crystal	symmetry	theory	enthalpy of formation [eV atom⁻¹]
AgCu2	P4/nmm	PET-OMat-S (machine-learned potential)	0.16